Computed values

r2SCAN gives PtNiGe4 (P2/m) (superlattice with 1/1 periodicity) a formation enthalpy of -0.19 eV atom⁻¹. r2SCAN+SOC predicts that Ti3S (Cmcm) has an average volume per atom of 15.0 Å3/atom. SevenNet-0 (machine-learned potential) predicts that ordered Ta1.5Nb1.5Zn (R-3) (superlattice with 2/2 periodicity) has a formation enthalpy of 0.00 eV atom⁻¹. PET-OMat-S (machine-learned potential) gives Pd2Zr2Gd (I4/mmm) an elastic stiffness coefficient c44 of 26.40 GPa, a frequency of the highest optical mode at Γ in the computed cell of 208.8 1/cm, a νH of 0.352, a polycrystalline longitudinal sound velocity of 4.201 km s⁻¹, a transverse elastic wave velocity in the polycrystal of 2.005 km s⁻¹ and a Debye temperature derived from elastic moduli of 235.9 K. LDA gives post-perovskite MgGeO3 (Cmcm) a hole effective mass mh* harmonically averaged over directions of 1.654 m0. r2SCAN gives NbMo3 (P4/mmm) a formation enthalpy of -0.09 eV atom⁻¹. PBEsol gives MoGd2O2 (I4/mmm) a mean density of states in a window of roughly ±0.4 eV centred on EF of 0.720 states/eV per atom, a DOS spin polarization near EF of -77.07 % and a maximum atom-resolved spin moment of 6.804 μB. PET-OMat-S (machine-learned potential) predicts that AlGaSSe2 (Imm2) (1 + 1 superlattice) has a compression modulus of 27 GPa. PBEsol predicts that CoLaSiP (P4/nmm) has a calculated VBM–CBM gap of 0.00 eV. r2SCAN gives Sc4CoZnAl2 (R-3m) a magnetic moment of 0.08 μB per atom. PBEsol predicts that Bi2Zn2Cd (P-3m1) has an average volume per atom of 25.3 Å3/atom. r2SCAN gives monoclinic wolframite NbScO4 (remark: doubtful) a hole effective mass mh* harmonically averaged over directions of 2.645 m0. r2SCAN predicts that AlMgGa2Zn4 (C2/m) (superlattice with 1/1 periodicity) has a density of 5.869 g/cm3, a mean distance to the closest neighbouring atom of 2.748 angstrom, an a-axis length of 9.368 angstrom, a length of lattice vector b of 2.900 angstrom, a lattice parameter c of 9.507 angstrom and a lattice angle β of the conventional cell of 97.79 °. PBEsol predicts that Cu2Zr2SiGeP2 (P2_1/m) (superlattice with 2/2 periodicity) has a mean density of states in a window of roughly ±0.4 eV centred on EF of 0.197 states/eV per atom. PET-OMat-S (machine-learned potential) gives PrFeGe2 (Cmcm) an average volume per atom of 19.3 Å3/atom. PET-MAD-S 1.6 (machine-learned potential) gives Ta2ZrHfGe2 (I4mm) an elastic stiffness coefficient c11 of 157.8 GPa, an elastic stiffness coefficient c12 of 169.8 GPa, an elastic stiffness coefficient c13 of 71.87 GPa, an elastic stiffness coefficient c33 of 288.1 GPa and an elastic stiffness coefficient c44 of 67.12 GPa. TASK gives PbCsP (R3m) a hole effective mass mh* harmonically averaged over directions of 0.762 m0. rSCAN predicts that ordered RuSi0.5Ge0.5 (R-3m) (superlattice with 4/4 periodicity) has a mean density of states in a window of roughly ±0.4 eV centred on EF of 0.194 states/eV per atom. r2SCAN gives SnCo2Mn4Si (P-4m2) (superlattice with 2/2 periodicity) (remark: doubtful) a magnetic moment of 0.92 μB per atom. SevenNet-l3i5 (machine-learned potential) gives NiCoFe2 (Pmmm) a formation enthalpy of -0.08 eV atom⁻¹. PBEsol predicts that Cd6YLa (P4/nmm) (superlattice with 2/2 periodicity) has a compression modulus of 65 GPa. MS0 gives Ni8FeCr (P4/m) (superlattice with 1/1 periodicity) a mean density of states in a window of roughly ±0.4 eV centred on EF of 0.882 states/eV per atom, a DOS spin polarization near EF of -30.06 % and a maximum atom-resolved spin moment of 3.050 μB. HSE12s predicts that Co2YSi (Cmcm) has a calculated VBM–CBM gap of 0.00 eV. WC predicts that Ni3Ba (R-3m) has a calculated VBM–CBM gap of 0.00 eV.